Compound  Space group  Functional  ΔE_f [eV per atom]
Na2Te2AsPO10  No. 1  MACE-MPA-0 (machine-learned potential)  -1.74
SrZn2InGa  No. 107  PBEsol  -0.32